crystal & space group & method & distance to the next valence band of its spin [eV] \\
\hline
Ba2ZnIrO6 & Fm-3m & r²SCAN & 0.28 \\